Q: What does G₀W₀@r2SCAN give for monoclinic TaRbO3 in C2/m, no. 12?
A: The G0W0 Fermi surface complexity factor for electrons is 1, the electron effective mass m* from single-shot GW along the axis of smallest mass is 2.37 mₑ, the G0W0 electron effective mass along the heaviest direction is 18.91 mₑ, the assured G₀W₀ conduction-band complexity factor is 1 and the assured electron density-of-states effective mass (G0W0) is 3.53 mₑ.

Q: What does G₀W₀@r2SCAN give for Ta4Ba5O15 in P-3m1, no. 164?
A: The G0W0 Fermi surface complexity factor for electrons is 1.5, the electron effective mass m* from single-shot GW along the axis of smallest mass is 0.80 mₑ, the assured G₀W₀ conduction-band complexity factor is 1.5 and the assured electron density-of-states effective mass (G0W0) is 1.58 mₑ.